Simulation summary

Within SG4, the point defect Ge_C (next to 1 Si and 3 Ti) in Ti2SiMoC4 in P3m1 (1 out of 16) is found to have an energy of substitution of 2.35 eV.

The neutral point defect Si_Pt in PtPdNi2Si2 in P4mm (24-atom simulation cell, with respect to the elemental phases) was studied in LAK (remark: doubtful: it includes the strain energy of another functional's geometry), where its formation energy equals 3.13 eV.

A (11-20) film of W2Al (about 13 Å thick ({110} on the underlying cubic axes), with Ge for the outermost Al) was studied in DFT (r2SCAN), where its electron work function equals 4.72 eV.

Within DFT (r2SCAN), a (11-20) film of NbRuCo (about 8 Å thick, with Ni for the outermost Co) is found to have an electron work function of 4.79 eV.

The neutral point defect Va_La (11-fold site) in La2AgGa2 in C2/m (30-atom simulation cell, with respect to the elemental phases) was studied in rMS-RPBEl (remark: doubtful: it includes the strain energy of another functional's geometry), where its formation energy equals 3.05 eV.

Within DFT (PBEsol), the (001) facet of BaSi2 in P4332 (8.3 Å slab) is found to have a surface formation energy of 0.83 J m⁻².

The point defect Pt_Rh in HfIrRh2 in P4/mmm (1 out of 16) was studied in hybrid DFT (HSE06), where its average DOS within approximately ±0.4 eV of the Fermi level equals 0.518 states/eV per atom.

Within DFT (PBEsol), the (11-20) facet of ordered Sn0.4Ge0.6Se0.2Te0.8 in R3m (6.5 Å slab) (remark: doubtful: the cell's symmetry or starting geometry may have kept it from a lower structure) is found to have an ionisation energy of 4.62 eV.

Within MS0, the (100) surface of ThAu2Si2 in I4/mmm (4.3 Å film) is found to have an electron work function of 4.26 eV.

Within DFT (r2SCAN), GdNiAl in P-62m is found to have a total magnetic moment per atom of 2.45 μ_B/atom.

The neutral point defect O_i in ordered Sc0.6In0.2Ga0.2N in R3m (40-atom simulation cell, with respect to the elemental phases) was studied in SevenNet-l3i5 (machine-learned potential), where its formation energy equals 0.90 eV.

Within DFT (r2SCAN), the point defect Cu_Ni in MnNiZn6 in P4/mmm (1 out of 4) is found to have a unit-cell edge length a of 5.329 angstrom, a unit cell dimension c of 3.735 angstrom, an average bond length at the dopant site (12 nearest neighbors) of 2.659 angstrom and a relative change in volume per atom of 0.661 %.

The (110) facet of Pt3AuZn4 in P4/mmm (10.1 Å slab) was studied in DFT (r2SCAN), where its avg. NN distance r_NN equals 2.630 angstrom, its separation of the film's two opposite outermost atomic planes equals 8.359 angstrom and its shortest interatomic distance equals 2.551 angstrom.

Within hybrid DFT (HSE06), the (10-10) facet of Mg3Y3Ir2Au in P-62m (19.1 Å slab) is found to have a calculated bandgap energy of 0.00 eV.

Within PET-OMat-S (machine-learned potential), KRbReBr6 in F-43m (remark: not the ground state) is found to have a Debye temperature from elastic constants of 105.0 K.

Within DFT (PBEsol), the (11-20) facet of Ir3Co4 in R3m (6.6 Å slab) is found to have an avg. NN distance r_NN of 2.416 angstrom, a separation of the film's two opposite outermost atomic planes of 5.135 angstrom and a shortest interatomic distance of 2.300 angstrom.

The point defect Cd_Al in CaMgAl4 in F-43m (25% Cd doping) was studied in DFT (r2SCAN), where its average DOS within approximately ±0.4 eV of the Fermi level equals 0.486 states/eV per atom.

Within hybrid DFT (HSE06), a (001)-oriented slab of LaAu (ca. 9 Å thick, outermost gold exchanged for silver) (remark: doubtful: this k-mesh is coarse for a metal) is found to have an electron work function of 2.89 eV.

The (10-10) facet of Hf3Co2Zn3 in P-62m (17.4 Å slab) was studied in hybrid DFT (HSE06), where its calculated bandgap energy equals 0.00 eV.

The point defect Rh_Co (site 3 of 3) in Co3PtAl4 in P4/mmm (1 out of 12) was studied in HISS, where its average DOS within approximately ±0.4 eV of the Fermi level equals 0.210 states/eV per atom.

The neutral point defect Va_Sc (site 1 of 2) in Sc3ZrGa12 in P4/mmm (32-atom simulation cell, with respect to the elemental phases) was studied in DFT (r2SCAN), where its formation energy equals 2.53 eV.

Within r2SCAN+D4, Si substituting for P (site 1 of 3) in In3P2As in P1 (1 in 12) (remark: doubtful) is found to have an energy of substitution of 1.81 eV.

MgHgZnCdS4 in Cm was studied in DFT (PBEsol), where its E_f equals -0.74 eV atom⁻¹.

Within r2SCAN+rVV10, the neutral point defect Ni_Mg (6-fold site) in Mg3Ni4P4 in C2/m (33-site supercell) is found to have an average DOS within approximately ±0.4 eV of the Fermi level of 0.408 states/eV per atom.